Simulation summary

PBEsol predicts that monoclinic C1 Ge3 Si6 Sn2 [C2] ((001)-plane biaxial strain: -1.6%) (remark: without LO-TO splitting) has an ω_max(Γ) of 696 1/cm.

r2SCAN gives monoclinic Mg1 Pb3 S4 [C2/m] a static relative permittivity of 76.8.

r2SCAN gives monoclinic F1 Mg1 O4 P1 Sr1 [C2/c] (at the lattice parameters of CaMgPO4F) a theoretical smallest valence-to-conduction band gap at the same k-point of 6.895 eV.

r2SCAN+D3(BJ)-ATM gives Hf2NbSe2Te4 [P3m1] a heat of formation of -0.99 eV atom⁻¹.

PBEsol predicts that orthorhombic Mo2 Si4 Ta1 V1 [Pmm2] has a θ_D from elastic constants of 355.7 K.

SCAN predicts that tetragonal Ga1 Rh1 Zn2 [P4/mmm] (remark: doubtful: it includes the strain energy of another functional's geometry) has a heat of formation of -0.33 eV atom⁻¹.

PBEsol gives orthorhombic Hf1 Nb1 Ni1 [Ima2] a volume of 16.1 A^3/atom.

PET-MAD-S 1.6+D3(BJ) (machine-learned potential) predicts that hexagonal Br2 H1 Y1 [P63/mmc] ((0001)-plane biaxial strain: -1.2%) has a volume of 21.6 A^3/atom.

PBEsol+D3 gives orthorhombic Ag1 F5 Ga1 Rb1 [Pmmm] (remark: doubtful) a hole effective mass (harmonic mean over directions) of 6.619 mₑ.

r2SCAN predicts that MoSi2-type Ti2Zn [I4/mmm] (remark: without LO-TO splitting) has an ω_max(Γ) of 287 1/cm.

PBEsol predicts that Hf4NiCu [P4/mmm] has a compression modulus of 137 GPa.

MACE-MPA-0 (machine-learned potential) predicts that orthorhombic Al1 Cu1 S1 Se1 [I212121] has a volume of 20.5 A^3/atom.

r2SCAN gives rhombohedral Cl6 In1 K1 Rb2 [R-3] (at the lattice parameters of Cs2KInCl6) a mean nearest-neighbour (NN) spacing of 2.755 Å and a mean Rb-site bond distance (CN = 9) of 3.711 Å.

r2SCAN+rVV10 gives tetragonal Au1 Ge3 Sr1 [I4mm] a volume of 21.3 A^3/atom.

LDA gives monoclinic Hf1 Mo2 Se5 Te1 [Cm] (remark: doubtful: it includes the strain energy of another functional's geometry) a heat of formation of -0.71 eV atom⁻¹.

HSE06 predicts that trigonal F6 Ga1 Li1 Sn1 [P312] has an effective mass of electrons of 0.63 mₑ.